CaMnF6 [#148], start: r²SCAN by spin-polarised G0W0 from r2SCAN -> margin from the conduction edge up to the lowest empty d level by G0W0 from r2SCAN 0.00 eV
monoclinic LiMnO2 [C2/m], start: r²SCAN by spin-polarised G0W0 from r2SCAN -> margin from the conduction edge up to the lowest empty d level by G0W0 from r2SCAN 0.00 eV